When WNbS4 in P-6m2 is calculated with HSE06+D3(BJ), the DOS near EF (about ±0.2 eV) is 0.335 states/eV per atom.
When BaSr2ZrSn2O9 in P3m1 is calculated with PBEsol, the average electron effective mass is 0.33 m0.
We ran PBEsol on AgSbSn in Amm2 and found that its DOS near EF (about ±0.2 eV) is 0.377 states/eV per atom, its mean Fermi velocity ⟨vF⟩ is 9.652 10⁵ m/s, its ħω_p (directional average) is 7.204 eV and its directionally averaged resistivity–mean free path product is 11.02 10⁻¹⁶ Ω m².
We ran PBEsol on Cd7S3SeTe3 in R3m (remark: without LO-TO splitting) and found that its ω_max(Γ) is 283 1/cm.
We ran HSE12 on SiGeC3 in Cm (remark: doubtful: the cell is unstable against strain in DFT) and found that its Debye characteristic temperature from elastic data is 905.7 K.
When Ti3MoIr2 in Cmmm is calculated with PET-OMAD-S (machine-learned potential), the bulk modulus B0 is 206 GPa.
When YPd2ZnGa2 in P-3m1 is calculated with optB88-vdW, the mean atomic volume is 17.8 Å^3/atom.
We ran PET-MAD-S 1.6 (machine-learned potential) on SrCaAg2P2 in P-3m1 and found that its GH is 37.02 GPa, its VRH Young's modulus is 92.34 GPa, its elastic tensor component C11 is 139.1 GPa, its elastic tensor component C12 is 51.78 GPa, its elastic tensor component C13 is 29.22 GPa and its elastic tensor component C33 is 78.69 GPa.